Q: What does DD-PBE0 on HSE06 geometries give for the C_{O}–C_{O} pair in ferroelectric orthorhombic hafnium(IV) oxide (charge +1, spin 1/2, on the O site with 4 Hf at a mean 2.18 Å and the O site with 4 Hf at a mean 2.18 Å, about C1 symmetry, nucleus: O with 4 Hf at 2.11 to 2.33 Å, 3.48 Å from the atom with the most spin) (remark: the electron may be partly the host's own)?
A: The ¹⁷O isotropic hyperfine coupling constant is -13.3 MHz, the axial component of the ¹⁷O hyperfine tensor, (A∥ − A_iso)/2 is -3.60 MHz, the nuclear quadrupole coupling constant of ¹⁷O is -1.29 MHz and the Voronoi atomic spin population ρ is 0.028 electrons.